[r²SCAN+D4+SOC] tetragonal AlGaAg₂Se₄ (I4̄2m): V/N = 24 Å³ per atom
[r2SCAN] tetragonal Li₂O (P4₂/mnm): calculated electronic band gap = 4.2 eV [experiment: Li2O (Fm-3m): band gap 8.0 eV (single crystal)]